Simulation summary

Formula, Space group, Case, Functional, Total magnetic moment per atom [μB/atom]
Fe₂CoNi, Pmm2, +1.2% shear strain between [001] and [010], DFT-PBEsol, 1.7